Formula, Symmetry, Case, Functional, Result
baddeleyite (zirconium oxide), -, Sr–Cl complex (SrZr–ClO), hybrid DFT (HSE06), E_b (positive means attraction) for (Cl_O-Sr_Zr) (q = -1) formed from Cl_O (q = +1) + Sr_Zr (q = -2) 1.04 eV; E_b (positive means attraction) for (Cl_O-Sr_Zr) (q = -2) formed from Cl_O (q = 0) + Sr_Zr (q = -2) 0.86 eV
rhombohedral lanthanum aluminum oxide, -, Sr–F complex (SrLa–FO), hybrid DFT (HSE06), E_b (positive means attraction) for Fermi level at the valence band maximum 0.03 eV; E_b (positive means attraction) for Fermi level in the middle of the gap 0.27 eV; E_b (positive means attraction) for Fermi level at the conduction band minimum 0.27 eV
C, Fd-3m, As on C's site next to P on C's site, DFT (r2SCAN), E_b (positive means attraction) for (As_C-P_C) (q = +2) formed from As_C (q = +1) + P_C (q = +1) -2.90 eV
α-aluminium oxide, No. 167, Hf–Cl complex (HfAl–ClO), hybrid DFT (HSE06), E_b (positive means attraction) for Fermi level at the valence band maximum -0.47 eV; E_b (positive means attraction) for Fermi level in the middle of the gap -0.47 eV
β-gallia, -, vacancy–Hf complex (VO–HfGa), hybrid DFT (HSE06), E_b (positive means attraction) for Fermi level at the conduction band minimum -0.56 eV; E_b (positive means attraction) for neutral pair from neutral constituents -0.56 eV